LaSbOSe2 in P4/nmm, No. 129 by r2SCAN+rVV10 => mean Bader atomic volume of lanthanum 19.6 Å^3, mean Bader atomic volume of antimony 23.6 Å^3, mean Bader atomic volume of oxygen 12.9 Å^3, mean Bader atomic volume of selenium 31.8 Å^3
NpPd2Si2 in I4/mmm by DFT-r2SCAN => neptunium 6d density of states at the Fermi energy per eV per neptunium atom 0.58, neptunium 5f density of states at the Fermi energy per eV per neptunium atom 0.51, palladium 4d density of states at the Fermi energy per eV per palladium atom 0.35, silicon 3p density of states at the Fermi energy per eV per silicon atom 0.36
CoY6As2 in Imm2, No. 44 by DFT-r2SCAN => net magnetization 0.4 μ_B/atom
Sc7CoCl12 in R-3, No. 148 by DFT-r2SCAN => average Co Bader charge -2.65 e, average Sc Bader charge 1.68 e, average Cl Bader charge -0.76 e
RhBiS in P2_13, No. 198 by r2SCAN shifted to the HSE06 gap => coefficient of direct absorption for 589 nm light 53 per μm, photovoltaic efficiency limit of a 0.5 μm film from direct optical transitions 21.1 %
CsKBeBr4 in P21/m by r2SCAN + SOC => spin-orbit-induced spin splitting in the valence band 0.00 meV, spin-splitting parameter α of the valence band 0.00 eV Å, conduction-band spin splitting 0.00 meV, k-linear conduction-band spin-splitting coefficient 0.00 eV Å
Bi3Ba8PI4 in R-3m, No. 166 by r2SCAN+rVV10 => nearest-neighbour Ba–P distance 3.27 angstrom, nearest-neighbour Ba–Bi distance 3.42 angstrom, nearest-neighbour Ba–I distance 3.68 angstrom
magnesium scandium selenide in I-42d, No. 122 by r2SCAN shifted to the HSE06 gap => RI at 589 nm (polarization ⊥ c) 3.06, refractive index for 589 nm light polarised parallel to the c-axis 3.25
Mg3CaO4 in Cmmm, No. 65 by r2SCAN shifted to the HSE06 gap => refractive index extrapolated to infinite wavelength 1.76, high-frequency dielectric constant ε_∞ 3.08, n at 589 nm 1.78, birefringence in the long-wavelength limit 0.004, birefringence value (Δn) at λ = 589 nm 0.004, Abbe coefficient 54
Ti6ZnIn in Pm-3 by DFT-r2SCAN => elastic stiffness constant C11 216 GPa, elastic stiffness constant C12 54.5 GPa, elastic stiffness constant C44 61.5 GPa
Re4Ge7 in P-4c2, No. 116 by r2SCAN shifted to the HSE06 gap => refractive index extrapolated to infinite wavelength 4.59, high-frequency dielectric constant ε_∞ 21.1, n at 589 nm 5.74, birefringence in the long-wavelength limit 0.314, birefringence value (Δn) at λ = 589 nm 0.948, photon energy hν at the 1 per micron onset of direct absorption 1.61 eV
CdCs6O4 in P6_3mc, No. 186 by r2SCAN+rVV10 => E_f -1.3 eV/atom
Ca2CrNi3P4 in P-4m2 by DFT-r2SCAN => mean combined spin moment of each Cr atom and the polarization it induces 2.64 μ_B
IrCr5 in P4/mmm, No. 123 by DFT-r2SCAN => number of 3d electrons per chromium atom in filled states 5.0, barycentre of the filled part of the Cr 3d band referenced to the Fermi energy -2.63 eV, number of 5d electrons per iridium atom in filled states 8.0, barycentre of the filled part of the Ir 5d band referenced to the Fermi energy -3.49 eV
Cd2P3Cl in C2/c, No. 15 by DFT-r2SCAN => energy above the convex hull 2 meV atom⁻¹, crystal binding energy relative to isolated atoms 2.76 eV/atom, density 4.32 g cm⁻³
Rh4CoFe in P4/mmm, No. 123 by DFT-r2SCAN => nearest-neighbour Co–Rh distance 2.57 angstrom, nearest-neighbour Fe–Rh distance 2.58 angstrom